[GGA-PBEsol] AlGeSr in P-6m2: density of states within about 0.4 eV of the Fermi level = 0.395 states/eV per atom